Formula; Symmetry; System; Functional; Remark; Ionization potential [eV]; measured
RbLaO2(11-20) slab; R-3m; 5.6 Å slab; HSE06@PBE; -; 3.83; -
α-quartz GeO2; P3221; (0001) surface, 7.6 Å film; PBE+D3(BJ); -; 8.31; -
InAl2PAs2; Imm2; (100) surface, 6.1 Å film; rSCAN; -; 5.59; -
CdIn4As4S(11-20) slab; R3m; 8.7 Å slab; r²SCAN+D3(BJ); -; 5.29; -
rock-salt MgS; Fm-3m; (001) surface, 10.4 Å film; PBEsol; -; 5.58; -
Sc2CO(11-20) slab; P-6m2; 5.7 Å slab; PBEsol; -; 2.96; -
beta-KBiS2(11-20) slab; -; 12.3 Å slab; PBE0@PBE; -; 5.27; -
Tl2ClBr(11-20) slab; R-3m; 6.8 Å slab; PBEsol; -; 5.20; -
Cd2SeTe(11-20) slab; R3m; 4.5 Å slab; PBE+D3; -; 5.53; -
MgO(001) slab; Fm-3m; 10.5 Å slab; PBEsol; -; 5.27; MgO (Fm-3m): ionisation energy = 9.1 eV (UPS)
CaCl2(110) slab; Fm-3m; 4.7 Å slab; HSEsol; -; 7.56; -
wolframite-type MgWO4; P2/c; (001) surface, 4.9 Å film; HSE06@PBE; -; 8.95; -
wurtzite BP(10-10) slab; -; 13.8 Å slab; SCAN; -; 5.20; -
KMgSb(10-10) slab; P6_3mc; 4.2 Å slab; PBEsol; -; 3.50; -
LiGaCl4; C2/m; sheet, 2 layers; PBEsol+D3(BJ); -; 7.87; -
Ruddlesden-Popper Ba2ZrS4(100) slab; -; 9.9 Å slab; HSE06@PBE; -; 5.18; -
zircon (ZrSiO4); -; (110) facet, 4.7 Å slab; PBE; -; 7.82; -
Mg2HgZnO4(010) slab; Amm2; 15.9 Å slab; r2SCAN; -; 5.81; -
CsInI2(10-10) slab; P-3m1; 9.0 Å slab; HSE06@PBE; -; 5.65; -
KF(001) slab; Fm-3m; 10.8 Å slab; PBE0@PBE; -; 8.17; KF (Fm-3m): ionisation energy = 10.44 eV (photoelectric threshold)
MoTeSe; -; freestanding sheet; SCAN; doubtful; 5.30; -
RbO(100) slab; Immm; 8.3 Å slab; r2SCAN; -; 2.00; -
TiGeO4; Cmmm; (010) surface, 6.4 Å film; r²SCAN+rVV10; -; 8.23; -
r-BN; -; freestanding sheet, 2 layers thick; rSCAN; doubtful; 6.04; -